Computed values

4H-silicon carbide, pair made of vanadium incorporated on the Si sublattice and a missing C atom, 4H polytype, charge +1, spin 1, on the hexagonal site of C and the hexagonal site of Si, about C3v symmetry, nucleus: C with 4 Si at 1.88 to 1.89 Å, 3.83 Å from the atom with the most spin, mean of 3 alike by r2SCAN on HSE06 geometries (remark: in a test radical the isotropic part was over 25% off the all-electron value) → carbon-13 contact hyperfine coupling 0.93 MHz, dipolar ¹³C hyperfine coupling constant T (A∥ = a_iso + 2T) 0.33 MHz